Calculated properties

- monoclinic Li2FeP4O12 (C2): hybrid DFT (HSE06) volume 11.2 Å³ per atom